Calculated properties

According to HSE, orthorhombic Sn$_{3}$Ge$_{2}$ (space group Imm2) has an energy of formation of 0.1 eV/atom.
At the vdW-DF3-opt1 level, monoclinic Y$_{4}$Se$_{3}$STe$_{2}$ (space group C2) shows an energy of formation of -1.9 eV/atom.
According to r²SCAN, La2NiZn (space group R3m) has an energy of formation of -0.2 eV/atom.
According to PET-OMat-S+D3(BJ) (machine-learned potential), monoclinic Bi$_{4}$Se$_{4}$I$_{3}$Cl (space group Cm) has an energy of formation of -0.6 eV/atom.
At the WC level, tetragonal La$_{2}$Cr$_{2}$O$_{3}$Se$_{2}$ (space group I4/mmm) (remark: not the ground state; doubtful: it includes the strain energy of another functional's geometry) shows an energy of formation of -2.2 eV/atom.
According to HSE, tetragonal CaPd$_{3}$Ge (space group P4mm) has an energy of formation of -0.8 eV/atom.
At the HSE level, YHf2 (space group R-3m) shows an energy of formation of 0.1 eV/atom.
At the SevenNet-l3i5 (machine-learned potential) level, tetragonal Nb$_{8}$Ir (space group I4/mmm) shows an energy of formation of -0.1 eV/atom.